Computed values

Task: estimate the DFT-LDA result for a (11-20)-oriented HgZn3S3Te surface in P3m1 (t_film = 10.0 Å).
Answer: EA 4.53 eV

Q: What does DFT-LDA give for IrRhCoAl3 in P4mm?
A: The magnetization M is 0.00 μ_B/atom.